First-principles data

Within PBEsol, La2Pt2Al (space group Immm) is found to have a bulk modulus B0 of 105 GPa.
SrCa2As2 (space group P-3m1) (under biaxial strain of -1.2% in the (0001) plane) was studied in optB88-vdW, where its volume per atom equals 30 Å3/atom.
Within PBEsol, Hf2CuIn (space group P4/mmm) is found to have a formation energy from the elements of -0.2 eV per atom.
PtSBr2 (space group P21/m) (-1% biaxial strain in the (100) plane) was studied in rVV10, where its softest optical mode frequency at q = 0 (negative if unstable) equals 36.67 cm⁻¹.
ZrAgAl (space group P-6m2) was studied in HSE06, where its Debye temperature derived from elastic moduli equals 385.7 K.
Within rVV10, SnSTe (space group P6_3mc) (uniaxial [1-100] strain of +2%, laterally clamped) (remark: without LO-TO splitting) is found to have a maximum zone-center phonon frequency (no LO-TO splitting) of 242 cm⁻¹.
Within HSE06, BaScSiF (space group P4/nmm) (under biaxial strain of +0.75% in the (100) plane) (remark: without LO-TO splitting) is found to have a maximum zone-center phonon frequency (no LO-TO splitting) of 318 cm⁻¹.
Within AM05, YZrNi4Ga2 (space group P-6m2) is found to have a volume per atom of 15 Å3/atom.
LuTiN2 (space group R-3m) was studied in PBEsol, where its Debye temperature derived from elastic moduli equals 637.5 K.
Within r²SCAN+rVV10, Ti4Co3Cu (space group Pmmm) (under +4.5% shear between [100] and [010]) (remark: doubtful) is found to have a net magnetic moment μ of 0.2 μB per atom.
BaPdZnAl (space group R3m) was studied in PBEsol (remark: without LO-TO splitting), where its maximum zone-center phonon frequency (no LO-TO splitting) equals 286 cm⁻¹.
Hf2MoPt (space group Fm-3m) was studied in PBEsol, where its formation energy from the elements equals -0.6 eV per atom.
MoPd5 (space group P-62m) was studied in PBEsol, where its softest optical mode frequency at q = 0 (negative if unstable) equals 111.5 cm⁻¹, its ρab (phonon-limited, 300 K) equals 45.17 uOhm cm, its ρc (phonon-limited, 300 K) equals 46.62 uOhm cm, its total EPC strength λ equals 0.391 and its mean free path of electrons at 300 K equals 3.034 nm.
MoWPt8 (space group P4/m) was studied in AM05, where its DOS within ~0.4 eV of EF equals 0.875 states/eV per atom.
CoNiAg4 (space group P4/mmm) was studied in LDA, where its net magnetic moment μ equals 0.3 μB per atom.
Within r²SCAN, MgCd3Te4 (space group I-42m) is found to have a single-crystal elastic constant C33 of 50.97 GPa, a single-crystal elastic constant C44 of 19.59 GPa, a νH of 0.344, a speed of sound (longitudinal, polycrystalline) of 3.356 km s⁻¹, an aggregate shear-wave velocity VS of 1.638 km s⁻¹ and a Debye temperature derived from elastic moduli of 167.7 K.
InAl4N3As2 (space group R3m) (on the lattice of InGa4N3As2) was studied in r²SCAN (remark: without LO-TO splitting), where its maximum zone-center phonon frequency (no LO-TO splitting) equals 699 cm⁻¹.
Within rVV10, ZrReS2Te2 (space group P3m1) is found to have a single-crystal elastic constant C33 of 48.48 GPa, a single-crystal elastic constant C44 of 7.87 GPa and a νH of 0.375.
Within LDA, W2SSe3 (space group P-3m1) is found to have a DOS within ~0.4 eV of EF of 0.421 states/eV per atom.
CaCu3Ge (space group P4mm) was studied in PBEsol, where its DOS within ~0.2 eV of EF equals 0.433 states/eV per atom, its G_Hill equals 32.54 GPa, its polycrystalline Young's modulus (Hill) equals 86.62 GPa, its single-crystal elastic constant C11 equals 144.8 GPa, its single-crystal elastic constant C12 equals 18.05 GPa and its single-crystal elastic constant C13 equals 82.82 GPa.
Cs3F2I (space group P-3m1) was studied in LDA, where its theoretical bandgap equals 2.9 eV.
Within PBEsol, Ru5Ni (space group P-6m2) ([1-100] axis strained uniaxially by +3.6%) is found to have a DOS within ~0.2 eV of EF of 0.967 states/eV per atom, an energy relative to the unstrained structure of 22.63 meV atom⁻¹ and an applied uniaxial stress (σ > 0 for tension) of 15.27 GPa.
B2PAs (space group P-4m2) (-2.4% uniaxial strain along [100]) was studied in PET-MAD-S 1.6 (machine-learned potential), where its energy relative to the unstrained structure equals 7.425 meV atom⁻¹ and its applied uniaxial stress (σ > 0 for tension) equals -8.220 GPa.
Ga2Al2PAs3 (space group R3m) was studied in B1WC, where its theoretical Eg^dir equals 2.149 eV.